Simulation summary

| compound | space group | case | theory | remark | result |
|---|---|---|---|---|---|
| monoclinic HfO₂ | P2₁/c | pair made of the O vacancy and a Ca-for-Hf substitution (V_O–Ca_Hf), 3-coordinate O site, mean O–Hf bond length 2.08 Å, spin-only moments 0 μB (charge +2) and 1 μB (charge +1), charge +1 in a higher-lying local minimum | HSE | one charge is never the lowest (negative U); such barriers missed their lab check, and real ones can be far lower | Eb (Marcus), electron capture, q = +2 0.09 eV |
| amorphous indium zinc oxide with an atomic In:Zn ratio of 1:5 | - | Zn atom (bonded to 4 O; 3.68 Å from the defect) at interstitial H (charge -1; as H on metal; nearest metals Zn at 1.6 Å, Zn at 1.8 Å, Zn at 2.2 Å, Zn at 3.3 Å and Zn at 3.3 Å) | r²SCAN | not checked against measurements; a learned potential made the glass; usually not the lowest form at this charge; includes a lasting rearrangement of the glass; without the cell's charged background, about 0.2 eV higher per unit of positive charge; with the core hole its sign may differ | initial-state ΔBE(Zn 1s) vs. the Zn mean in the defect-free film 0.04 eV; initial-state Zn 1s core-level binding energy shift relative to the same atom in the defect-free structure 0.11 eV |
| third transition state in the aqueous cleavage of the Si-Si bond of Si(OSiH3)(SiH3)2-SiH3 (a cluster model of silicon under its native oxide) by HF2⁻ | - | 3 further explicit waters, etchant at 1 mol/L, associative path; at this point: 2 H transfers | B3LYP-D4/C-PCM | - | Si–Si distance to the leaving group 4.084 Å; magnitude of the imaginary frequency ν‡ 758 cm^-1 |
| antipolar Pbca phase of HfO₂ with Mg and Ta substituted on 3.12% and 6.25% of the cation sites, respectively | - | no applied stress, one SQS realization with cell contents Hf₂₉Ta₂MgO₆₄ | r2SCAN+rVV10 | not checked against measurements | energy referenced to the polar Pca21 structure -18.8 meV per formula unit |